First-principles data

Q: What does vdW-DF3-opt2 give for NaZnSeH (R-3m)?
A: The electron band mass is 0.17 mₑ.

Q: What does DFT-PBEsol give for Sr2ScNbO6 (C2/m)?
A: The electron band mass is 0.70 mₑ.

Task: estimate the DFT (r2SCAN) result for Li2Ca2Br5Cl (P1).
Answer: electron band mass 0.37 mₑ

Q: What does hybrid DFT (HSE06) give for AgScS2 (P-4m2)?
A: The electron band mass is 1.14 mₑ.

Q: What does rVV10 give for LiC2N3 (Cmcm)?
A: The electron band mass is 1.07 mₑ.

Task: estimate the DFT-PBEsol result for MgIn2SeSTe2 (P1).
Answer: electron band mass 0.15 mₑ

Q: What does SCAN+rVV10 give for HfSiC2 (R3m) (remark: doubtful)?
A: The electron band mass is 0.61 mₑ.

Task: estimate the DFT-PBEsol result for K2O (Pnma).
Answer: electron band mass 0.38 mₑ

Task: estimate the r2SCAN+rVV10 result for Mg3CdZn2Se6 (P1).
Answer: electron band mass 0.17 mₑ

Task: estimate the r2SCAN+rVV10 result for Ga2Te5 (Cmc21).
Answer: electron band mass 0.30 mₑ

Task: estimate the DFT (r2SCAN) result for LaYSe4 (C2/m).
Answer: electron band mass 0.91 mₑ

Task: estimate the DFT-PBEsol result for BeHgZnTe3 (Imm2).
Answer: electron band mass 0.08 mₑ